Simulation summary

compound	space group	system	theory	remark	result
BH₂OC(CH₃)(CHC(CH₃)(O))* → acac* + BH₂* on Ru(10-15)	-	acac: acetylacetonate	r²SCAN+rVV10//rev-vdW-DF2	the same calculation in rev-vdW-DF2 missed its lab check; a lower, chelated state may have been missed	activation energy (Ea) relative to the adsorbed reactant state 0.68 eV
loss of one H atom from adsorbed CH₃CH₂I to the Mo(110) surface, leaving CH₃CHI* and H*, at a N(CH₃)₂ precoverage of 4.5 per nm²	-	supercell area of 1.12 nm²	RPBE//rev-vdW-DF2	the layer rearranges into a higher form than its reference, and a lower one may exist; a reactant or product has no intact minimum; further bonds break past the saddle	transition-state level on the energy profile, with the gas-phase reactant as zero 3.24 eV
adsorbed ethanol on the bare (0001) surface of rhenium	-	0.95 intact molecules per nm²	rev-vdW-DF2	the same calculation in r2SCAN+rVV10 missed its lab check	energy of adsorption, negative when adsorption is favorable -0.82 eV
the aqueous cleavage of the Si-O bond of Si(CH3)2(OH)-OSiH3 (a cluster model of a low-k organosilicate) by HF with HCl	-	3 further explicit waters, etchant at 1 mol/L, its parts already together, associative path	r²SCAN-D4/SMD//B3LYP-D4	this method missed its lab check	ΔG‡ at 25 °C (maximum rise in G from the reactants or any prior minimum) 65.8 kJ mol⁻¹; log10 of the Eyring rate constant per bond (s⁻¹) at 25 °C and 1 M preassociated etchant 1.3
an O dangling bond (backed by one Hf) near the interface of amorphous HfO2 on monolayer WS2	-	2.0 Å into the amorphous HfO2 from interface 1	HSE06+D3(BJ)	one site in one model; a metastable level; this method missed its lab check	mass-weighted distortion ΔQ (0/-1) 4.8 amu^½ Å
H_i defect in amorphous In-W-Zn oxide, cation ratio In:W:Zn = 3:1:2	-	155-atom cell, configuration 4, Fermi energy at the conduction band edge, ½H₂ reference	HISS	a learned potential made the glass; not checked against measurements	formation energy at the most stable site in charge state +1 -0.68 eV; energy of formation at the most favourable site (charge -1, only the hydride included at -1) -0.23 eV
perovskite-phase BaTiO₃ with C occupying 1 of the Ti sites in 8 formula units	-	stress-free R3m reference state, axes apc ≤ bpc ≤ cpc, monodomain at 0 K, fixed-strain boundary conditions	GGA-PBEsol	the same calculation in r2SCAN+rVV10 missed its lab check; functionals give different forms of the perovskite cell; the cell is polar, so this may be a frozen ferroelectric's response	large-signal εr (E ∥ c, ±1 MV/cm) 54.6; dielectric polarization induced by a c-axis bias of 1 MV/cm of the stiffer polarity 3.52 μC cm⁻²; energy storage density at 1 MV/cm in the stiffer direction along the c axis 1.68 J/cm³; ΔPc at 1 MV/cm (E ∥ c, softer sense) 5.97 μC cm⁻²; ESD at 1 MV/cm (along c, softer polarity) 3.45 J/cm³
amorphous In-Ga oxide (In:Ga = 1:5)	-	O atom (bonded to 3 Ga; 3.39 Å from the defect) at interstitial H (charge -1; as a hydroxyl; nearest metals Ga at 2.2 Å, Ga at 2.4 Å, In at 2.7 Å, In at 3.0 Å and Ga at 3.2 Å)	HSE06 on r²SCAN geometries	such values missed their lab check; a learned potential made the glass; metals trap two of the electrons, and in HSE06 such forms are almost never as stable as charge +1; includes a lasting rearrangement of the glass	electric quadrupole coupling constant C_Q of the O-17 nucleus 5.52 MHz
diamond (carbon)	-	lattice vacancy next to the H interstitial, M_tot = 2 μ_B at q = -1, M_tot = 1 μ_B at q = -2	HISS	such values missed their lab check	photon energy of vertical emission on electron capture at charge -1, if radiative 0.96 eV; vertical photoionisation energy for electron release from charge state -2 1.24 eV; vertical emission energy for radiative capture of a hole by the defect in charge state -2 4.78 eV; E_opt (vertical), hole photoionization to the valence band from charge -1 5.06 eV
Hf₀.₅Zr₀.₅O₂ in the tetragonal P42/nmc structure with Tm replacing 6.25% of the cations, charge-balanced by vacancies on 1.56% of the O sites	-	cell and ions relaxed to zero stress, single Hf₁₅Zr₁₅Tm₂O₆₃ SQS cell	r²SCAN+rVV10	-	Q_Bader(Tm), mean 2.23 e; Q_Bader(Hf), mean 2.73 e; Q_Bader(Zr), mean 2.70 e; Q_Bader(O), mean -1.36 e
HfZrO4	Pc	La on Hf's site next to Y on Zr's site, polar orthorhombic phase, Hf and Zr in alternate (001) planes, charge -1, spin 1/2, about C1 symmetry, nucleus: Hf with 7 O at 2.02 to 2.22 Å, 2.2 Å from the atom with the most spin	PBEsol on HSE06 geometries	this charge is never the stable one; the defect's images may have set the spin's place	atomic spin population (Voronoi partitioning) -0.011 electrons
tetragonal (P42/nmc) ZrO₂ co-doped with 12.5 at.% La and 6.25 at.% Mo (cation basis)	-	cell and ions relaxed to zero stress, single Zr₂₆La₄Mo₂O₆₄ SQS cell	HSE	not checked against measurements; the tetragonal cell is distorted, and is tetragonal only on average	mean optical dielectric constant 4.66
amorphous In-Ga-Zn-O (In:Ga:Zn = 2:3:1)	-	Ga atom (neighbours O at 1.89, 1.91, 1.94, 2.00 and 2.01 Å; nearest metal In at 3.11 Å), quenched structure 6, no defects	r²SCAN ΔSCF	not checked against measurements; a learned potential made the glass	Ga 2p BE shift vs. mean Ga BE of the defect-free film -0.13 eV
adsorbed Ru monomer at a type-B step (triangular microfacet) on Os(0001)	-	-	GGA-PBEsol	the same calculation in r2SCAN+rVV10 missed its lab check on barriers; functionals disagree on its spin	upper-terrace diffusion barrier (hopping) 0.700 eV; edge-diffusion activation barrier at the lower step edge (hop mechanism) 0.706 eV; energy barrier for an adatom at the upper step edge to hop down to the lower terrace 0.483 eV; saddle-point energy for hopping down the step relative to the terrace-diffusion saddle point -0.070 eV
reaction TaH(NH2)Cp2* → TaHCp2(NH)* + H* on N-terminated ε-TaN(10-11)	-	-	harmonic transition-state theory on r²SCAN+rVV10//rev-vdW-DF2	the same calculation in rev-vdW-DF2 missed its lab check on barriers; an adsorbate's ring lies on the surface, and has nearly left its metal	200 °C forward rate constant, log10(k/s⁻¹) 8.1; 300 °C forward rate constant, log10(k/s⁻¹) 9.0; 400 °C forward rate constant, log10(k/s⁻¹) 9.6
the reaction Rh(EtCp)(cod)* → Rh(cod)* + (EtCp)* on Rh(211) precovered with 7.9 O per nm²	-	1.78 nm² cell, cod: 1,5-cyclooctadiene	harmonic transition-state theory on r²SCAN+rVV10//rev-vdW-DF2	the same calculation in rev-vdW-DF2 missed its lab check on clean surfaces' barriers; the slab's lower magnetic state isn't used; may be too fast, as any rise to the separated fragments isn't counted	200 °C forward rate constant, log10(k/s⁻¹) 3.2; 300 °C forward rate constant, log10(k/s⁻¹) 4.9; 400 °C forward rate constant, log10(k/s⁻¹) 6.1